Calculated properties

Compound & Case & Theory & Remark & Result \\
\hline
amorphous Ta₂O₅ with 4.7 OH/nm² & reaction O-H* + MoO2Br2 → O-MoOBr2(OH)*, cell footprint 1.27 nm² & ωB97M-V//r²SCAN+rVV10 & not checked against measurements; one patch of a glass that a learned potential made; other bonds change too; the slab has a lower form & energy change from isolated reactants to adsorbed products, surface annealed -1.42 eV \\
elementary step SiH₃I* → SiH₃* + I* on the Si termination of C54-TiSi₂(111) at 15.4 nm⁻² Si precoverage & 1.36 nm² of surface per periodic cell & r²SCAN+rVV10//rev-vdW-DF2 & not checked against measurements; the surface itself rearranges; the layer rearranges into a lower form than its reference; the layer is metastable & reaction energy for separately adsorbed reactants and products -1.65 eV \\
surface reaction CCHCHCHC_ads → CHCHC_ads + CHC_ads on TaSi₂(10-12), Si termination & - & r²SCAN+rVV10//rev-vdW-DF2 & not checked against measurements; the surface itself rearranges & reaction energy for separately adsorbed reactants and products -0.72 eV \\
elementary step *Al(CH₃CH(CH₃)O) → *Al + *CH₃CH(CH₃)O on the Al termination of Al₃Ti(110) & - & r²SCAN+rVV10//rev-vdW-DF2 & this method puts whole depositions too far uphill & reaction energy for separately adsorbed reactants and products -0.05 eV \\
the reaction AlH2I* → AlH2* + I* on Al-terminated θ-CuAl2(001) & - & r²SCAN+rVV10//rev-vdW-DF2 & this method puts whole depositions too far uphill & reaction energy for separately adsorbed reactants and products -0.12 eV \\
RhH(PF₃)₂(ads) → Rh(PF₃)₂(ads) + H(ads) on Si-terminated RhSi(011) (MnP type, axes b < a < c) & - & r²SCAN+rVV10//rev-vdW-DF2 & this method puts whole depositions too far uphill & reaction energy for separately adsorbed reactants and products -0.12 eV \\
the reaction MoCl5* → MoCl4* + Cl* on Mo(110) precovered with 5.3 Cl per nm² & 1.12 nm² cell & optB88-vdW//rev-vdW-DF2 & this method puts whole depositions too far uphill; the layer rearranges into a higher form than its reference, and a lower one may exist; it may split as it lands & reaction energy for separately adsorbed reactants and products -1.12 eV \\
amorphous Al₂O₃ with 7.2 OH/nm² & reaction [C5H7O2]* + Mo(NMe2)4 → NMe2* + [C5H7O2]Mo(NMe2)3* (Mo(NMe2)4 = tetrakis(dimethylamido)molybdenum) at a full inhibitor layer of acetylacetone (enol) (bound by Hacac + OH* → C5H7O2* + H2O; 3.6 per nm²), less one molecule per cell,, cell footprint 1.11 nm² & r²SCAN+rVV10 & not checked against measurements; one patch of a glass that a learned potential made; the slab has a lower form & ΔE_r for forming the adsorbed products from the non-interacting reactants 0.69 eV \\